DFT results

unsupported 8-cation-layer (011) slab cleaved from ferroelectric o-Hf₀.₅Zr₀.₅O₂ (Pca21), polar c axis, alternating Hf and Zr planes, 1×2 supercell, 3 OH⁻ adsorbed on the positive surface and 3 H⁺ on the negative surface per 75 Å² cell / r2SCAN+rVV10 (remark: not checked against measurements; it may have no barrier to the lower form; only metastable) / mean cation–O bond length for 2-coordinate O on the positively polarized surface 2.03 Å / average Bader charge on O atoms bonded to 2 cations at the positively polarized surface -1.30 e / mean cation–O bond length for 3-coordinate O on the positively polarized surface 2.12 Å / average Bader charge on O atoms bonded to 3 cations at the positively polarized surface -1.30 e